Simulation summary

r²SCAN with HSE06 band edges run on triclinic Ca4P6O19 (space group P-1, No. 2), S-on-O substitution, Wyckoff position 2i (0.18, 0.97, 0.44), at the chemical potential limit that most favours the defect finished: formation energy at the VBM for charge state +2 = -1.43 eV, formation energy at the VBM for charge state +1 = -0.49 eV, formation energy at the VBM for charge state 0 = 0.92 eV, formation energy at the VBM for charge state -2 = 10.14 eV
r²SCAN+rVV10 with HSE06 band edges run on rhombohedral HfS2 (space group R-3m, No. 166), H interstitial defect, growth conditions giving the lowest defect formation energy (remark: further charges may be stable) finished: formation energy at the VBM for charge state +1 = -0.08 eV, formation energy at the VBM for charge state -1 = 3.50 eV
r²SCAN+rVV10 with HSE06 band edges run on monoclinic Rb2GeS3 (space group C2/m, No. 12), Sb-on-Ge substitution, growth conditions giving the lowest defect formation energy finished: formation energy at the VBM for charge state +1 = -0.63 eV, formation energy at the VBM for charge state 0 = 1.01 eV, formation energy at the VBM for charge state -1 = 2.90 eV
r²SCAN with HSE06 band edges run on monoclinic Al2Cu2Se3S (space group C2, No. 5), S on the Se site, Wyckoff position 4c at (0.25, 0.73, 0.75), growth conditions giving the defect its lowest formation energy finished: formation energy at the VBM for charge state 0 = 0.06 eV, formation energy at the VBM for charge state -1 = 3.06 eV, formation energy at the VBM for charge state -2 = 5.43 eV